Task: estimate the harmonic transition-state theory on optB88-vdW//rev-vdW-DF2 result for the reaction IrCp(CO)2* + O* → Ir(CO)2* + cyclo[CH(O)CHCHCHCH]* on Ir(100) (remark: the same calculation in rev-vdW-DF2 missed its lab check on barriers; a much lower path may exist).
Answer: log₁₀(k_−1/s⁻¹), reverse step, per site with θ = 1 for each reacting adsorbate, T = 300 °C 1.8

Task: estimate the harmonic transition-state theory on optB88-vdW//rev-vdW-DF2 result for the reaction Rh(cyclo[CH2CHCHCHCHCH])(MeCp)* → Rh(MeCp)* + cyclo[CH2CHCHCHCHCH]* on Rh(100) (remark: the same calculation in rev-vdW-DF2 missed its lab check on barriers; a ligand is bound by another atom than usual; an adsorbate's ring lies on the surface, and has nearly left its metal; the barrier may be too low, as DFT didn't follow the whole path).
Answer: log₁₀(k_−1/s⁻¹), reverse step, per site with θ = 1 for each reacting adsorbate, T = 300 °C 5.5